DFT results

At the HLE16 level, monoclinic Cu2HgSiTe3S (Pc) shows a calculated energy band gap of 0.91 eV.

According to HSE12s, ZrCuSi (P63/mmc) has a calculated energy band gap of 0.00 eV.

At the DFT-HSE06 level, trigonal MgPb3Sn2S6 (P3m1) (under biaxial strain of -1.5% in the (0001) plane) (remark: doubtful: so small a gap may close between the k-points) shows a calculated energy band gap of 0.02 eV.

According to mTASK, tetragonal FeNi2Ga (P4/mmm) (at 7.5 gigapascals) has a calculated energy band gap of 0.00 eV.

According to CAM-B3LYP, triclinic Cd2Mn2SSe3 (P1) has a calculated energy band gap of 4.98 eV.

At the rVV10 level, triclinic C4F4S3 (P-1) shows a calculated energy band gap of 1.83 eV.

At the TPSSh level, tetragonal BaMgTe2 (P4/mmm) shows a calculated energy band gap of 0.52 eV.

According to WC, rhombohedral Y3AlO6 (R3) (at 12 gigapascals) has a calculated energy band gap of 4.63 eV.

At the DFT-HSE06 level, orthorhombic YLuTa2N4O2 (Fmm2) (in the unit cell of LaLuTa2N4O2) shows a calculated energy band gap of 1.95 eV.

According to r2SCAN0, monoclinic Sr2CaBr6 (C2/m) (uniaxial strain ∥ [001]: +1.5%, transverse dimensions constant) has a calculated energy band gap of 6.49 eV.

At the DD-r2SCANH level, monoclinic C10H10O2S2 (C2/c) (+1.5% (010) biaxial strain, out-of-plane dimension fixed) shows a calculated energy band gap of 6.43 eV.

In experiments on FeGaO3 (Pna21), the band gap is 2.3 eV (approximate value). According to r2SCAN-L, hexagonal gallium ferrite (FeGaO3) (P63/mmc) (AFM ↑↑↓↓) has a calculated energy band gap of 0.55 eV.

According to DFT (LDA), triclinic Pt2S2SeTe (P1) (Cm ordered phase, 46% dissimilar pairs) has a calculated energy band gap of 0.00 eV.

In the lab, FeS (P-62c) shows a band gap of 0.1 eV (p-type). At the DFT-HSE06 level, FeS (P-6m2) (at 3 GPa) (remark: not the ground state) shows a calculated energy band gap of 0.00 eV.

According to DFT-HSE06, La4SnSe3 (I4/mmm) has a calculated energy band gap of 0.00 eV.

According to DD-r2SCANH, rhombohedral COSe (R3m) (under biaxial strain of +3% in the (10-10) plane) has a calculated energy band gap of 7.55 eV.

At the GW (G₀W₀@PBE) level, tetragonal V2RhPd (P4/mmm) shows a calculated energy band gap of 0.00 eV.

According to HSE06+D3, triclinic GaS2 (P-1) has a calculated energy band gap of 2.15 eV.

At the HSE03 level, ScGe2BiS5 (R3m) shows a calculated energy band gap of 0.21 eV.

According to DFT-PBEsol, orthorhombic Sc2GeSe (Fmmm) has a calculated energy band gap of 0.00 eV.

According to DFT-r2SCAN, NiAs-type vanadium monosulfide (P63/mmc) has a calculated energy band gap of 0.00 eV.

According to DFT-HSE06, monoclinic NaHfPO5 (C2/c) has a calculated energy band gap of 6.44 eV.

At the CAM-B3LYP level, Sr3WS6 (C2/m) shows a calculated energy band gap of 3.55 eV.

According to GW (G₀W₀@PBE), trigonal Ca2SbI (P3m1) (in the unit cell of Ca2BiI) has a calculated energy band gap of 2.73 eV.

According to mTASK, tetragonal ScCr4C4 (I4/m) has a calculated energy band gap of 0.00 eV.

At the optB88-vdW level, monoclinic AuNCO (Pm) shows a calculated energy band gap of 0.57 eV.

At the CAM-B3LYP level, tetragonal Ag2BiGaS4 (I-42m) (in the unit cell of Ag2InGaS4) shows a calculated energy band gap of 3.76 eV.

At the HSE06@PBE level, monoclinic GaAl5P4Sb2 (Cm) (in the unit cell of GaAl5P4As2) shows a calculated energy band gap of 1.18 eV.

According to DFT-HSE06, In3Bi6SbAs2 (C2/m) has a calculated energy band gap of 0.00 eV.

At the DFT-r2SCAN level, trigonal AgAu2CuIn2 (P3m1) (in the unit cell of NiAu2CuIn2) shows a calculated energy band gap of 0.00 eV.

According to optB88-vdW, hexagonal PdNi3Si2 (P-6m2) (in the unit cell of CoNi3Si2) has a calculated energy band gap of 0.00 eV.

Measurements on Cu2CdSiS4 (orthorhombic, Pmn21) at ambient pressure find a band gap of 2.45 eV. According to DFT-HSE06, wurtz-stannite Cu2CdSiS4 (at 7.5 gigapascals) has a calculated energy band gap of 2.67 eV.